Calculated properties

According to DFT-PBEsol, HfO3Sn (P21/m) has a static εr of 18.4.
At the MACE-MPA-0 (machine-learned potential) level, ordered Sn0.3Si0.7 (I-4m2) shows an enthalpy of formation of 0.10 eV atom⁻¹.
According to DFT-PBEsol, ordered AlP0.5As0.25Sb0.25 (P3m1) has a transverse acoustic velocity vT in polycrystalline form of 3.350 km s⁻¹ and a Debye characteristic temperature from elastic data of 390.6 K.
According to DFT-HSE06, MoRhV2 (P4/mmm) has a near-Fermi-level density of states (DOS, window half-width ≈ 0.2 eV) of 0.874 states/eV per atom and an average band velocity magnitude at EF of 3.646 10⁵ m/s.
At the r2SCAN+D3(BJ)-ATM level, ordered Cs0.2K0.4Rb0.4F (C2/m) (-3% strain along the [001] axis, no transverse cell relaxation) shows a strain energy of 2.700 meV atom⁻¹ and an axial stress under uniaxial loading (tensile positive) of -1.352 GPa.
At the rev-vdW-DF2 level, Cl6In2LaNa (R3) shows an enthalpy of formation of -1.79 eV atom⁻¹.
According to mBEEF, Hf2NZn (Cmcm) (remark: doubtful: it includes the strain energy of another functional's geometry) has an enthalpy of formation of -1.05 eV atom⁻¹.
At the DFT-PBEsol level, AgBSe2 (Cc) shows a volume per atom of 22.2 A^3/atom.
At the PET-OMat-S+D3(BJ) (machine-learned potential) level, Hf2S4Se6Sn3 (P3m1) (remark: without LO-TO splitting) shows a highest Γ-point phonon frequency of 329 1/cm.
Experimentally, unstrained CaO3Si (phase not stated) has a refractive index of 1.62. According to HSE06+BSE, davemaoite (CaO3Si) (Pm-3m) (under biaxial strain of +4.5% in the (110) plane, other dimensions fixed) has a BSE refractive index at 589 nm of 1.975.
At the r2SCAN+rVV10 level, ordered GaSn0.5Ge0.5Se (R3m) shows a lowest optical phonon frequency at Γ (imaginary shown as negative) of 44.51 1/cm.
According to DFT-PBEsol, ordered Al0.5In0.5P0.25As0.25Sb0.5 (Cm) has a calculated bandgap of 0.00 eV.